With rev-vdW-DF2//r2SCAN+rVV10, we obtain for the reaction O-Hf(NMe2)3* → O-Hf(NMe2)(NMeCH2)* + HNMe2 (hydrogen transfer between ligands; following O-H* + Hf(NMe2)4 → O-Hf(NMe2)3* + HNMe2; the grafted Hf is bonded to two O of the surface) on hydroxylated monoclinic HfO2(-111) with 2.3 terminal and 2.3 bridging OH/nm² (in-plane supercell area 1.31 nm²) (remark: not checked against measurements) a reaction energy to the separated products of 2.23 eV, a ΔE(ads. products), pre-desorption reaction energy of 1.05 eV and an E_des of the gaseous product of 1.18 eV.

With RPBE//rev-vdW-DF2, we obtain for *Al(CH3)2ClF → *Al(CH3)ClF + *CH3 on the Al-terminated (100) facet of RuAl (remark: this method puts whole depositions too far uphill) a ΔE_rxn (species adsorbed separately) of 0.01 eV.

With rev-vdW-DF2, we obtain for the reaction Al(CH3)* → Al* + CH3* on Al/Sc-terminated Al3Sc(111) precovered with 13.8 Al per nm² (slab cell with a surface area of 1.16 nm²) (remark: this method puts whole depositions too far uphill) a ΔE_rxn (species adsorbed separately) of 0.39 eV.

Calculations on the reaction SiHCl2* → SiHCl* + Cl* (decomposition of an adsorbed fragment; the group's Cl moves to a surface Si atom that is three or more bonds from its site, and its Si atom bonds to a surface Si atom that is two bonds from its site) at the two atoms of one dimer (Si-SiHCl2 and Si-H) on Si(001)-(2×1) with no spectator adsorbates around the reaction site (in-plane supercell area 2.36 nm²) with rev-vdW-DF2//r2SCAN+rVV10 (remark: not checked against measurements) yield a reaction energy to the product at the most stable site found of -0.79 eV.

With optB88-vdW//rev-vdW-DF2, we obtain for the surface reaction cyclo[C(CH)CH(O)CHCCCH](a) → CHCCHCCCHCHO(a) on the Ru(10-11) facet (remark: not checked against measurements) a ΔE_rxn (species adsorbed separately) of -0.51 eV.

With r2SCAN+rVV10//rev-vdW-DF2, we obtain for BHCl(ads) → BCl(ads) + H(ads) on the Ir(111) surface (remark: not checked against measurements) a ΔE_rxn (species adsorbed separately) of -1.10 eV.

With r2SCAN+rVV10//rev-vdW-DF2, we obtain for MoO2I* → MoOI* + O* on Mo(110) with 6.2 × 10¹⁴ O atoms/cm² present beforehand (slab cell with a surface area of 1.12 nm²) (remark: this method puts whole depositions too far uphill; the layer rearranges into a higher form than its reference, and a lower one may exist) a ΔE_rxn (species adsorbed separately) of -0.86 eV.

Calculations on the reaction chain-C6* → CCCC* + C2* on Al-terminated Al3Ta(110) (chain-C6: a chain of bare carbon atoms) with optB88-vdW//rev-vdW-DF2 (remark: not checked against measurements) yield a ΔE_rxn (species adsorbed separately) of 0.28 eV.

Calculations on the conversion of adsorbed CH2CHCCH2 and adsorbed oxygen into adsorbed CH2CCHCH and adsorbed OH on Rh(111) with rev-vdW-DF2 (remark: not checked against measurements) yield a ΔE_rxn (species adsorbed separately) of 0.20 eV.

With rev-vdW-DF2//r2SCAN+rVV10, we obtain for the reaction O-H* + Hf(NEtMe)4 → O-Hf(NEtMe)3* + HNEtMe (Hf(NEtMe)4 = tetrakis(ethylmethylamido)hafnium) at a full inhibitor layer of (dimethylamino)trimethylsilane (bound by SiMe3(NMe2) + H* → SiC3H9* + C2H7N; 2.8 per nm²) on amorphous SiO2 with 4.1 OH per nm² (1.45 nm² cell) (remark: not checked against measurements; one patch of a glass that a learned potential made; the separated products may be too high; the slab has a lower form) an overall reaction energy, separated reactants to separated products of 0.51 eV.

With RPBE//rev-vdW-DF2, we obtain for CCHCCHC(a) → CCHC(a) + CHC(a) on the nickel (111) surface (remark: not checked against measurements) a ΔE_rxn (species adsorbed separately) of 0.51 eV.

Calculations on the reaction B-O + H2O → B-OH + H-O of one molecule with one B-O bond in borosilicate glass with four B to 15 Si (modelled as Si30B8O72) (mean over 3 typical bonds) with PBE0-D3(BJ) on r2SCAN+rVV10 geometries (remark: the same calculation in r2SCAN+rVV10 missed its lab check on reaction energies; the glass is a bond-switching model) yield an energy change on reaction, starting from the free gas and the gas-free glass (negative when favoured) of -0.19 eV.

With rev-vdW-DF2, we obtain for CH3CH(CH3)NC(CH3)(O)NC(CH3)CH3(a) → CH3CH(CH3)NC(CH3)O(a) + CH3C(CH3)N(a) on the cobalt (0001) surface (remark: not checked against measurements) a ΔE_rxn (species adsorbed separately) of -1.86 eV.

With r2SCAN+rVV10//rev-vdW-DF2, we obtain for cyclo[CH(SiI3)CHCHCHCH](ads) → C5H5(ads) + SiI3(ads) over Si-terminated NbSi2 (10-12) (remark: not checked against measurements) a ΔE_rxn (species adsorbed separately) of -0.60 eV.

Calculations on the reaction In-O + H2O → In-OH + H-O of one molecule with one In-O bond in amorphous In2O3 (mean over 3 typical bonds) with r2SCAN+rVV10 (remark: this method missed its lab check on reaction energies; a learned potential made the glass; the search is unsure in glasses with a metal; many such bonds gave no path; at some sites the attacked bond doesn't fully break; at some sites it includes a lasting rearrangement of the glass) yield an energy change on reaction, starting from the free gas and the gas-free glass (negative when favoured) of 0.56 eV.

Calculations on the reaction O-H* + O-AlCl2* → (O)2AlCl* + HCl (later ligand exchange; following O-H* + AlCl3 → O-AlCl2* + HCl; the grafted Al is bonded to one O and one OH of the surface) on OH-covered a-InGaZnO4 with 6.9 OH nm⁻² (in-plane supercell area 1.16 nm²) with r2SCAN+rVV10 (remark: not checked against measurements; may be largely strain; one patch of a glass that a learned potential made; other bonds change too) yield a reaction energy to the separated products of 1.85 eV.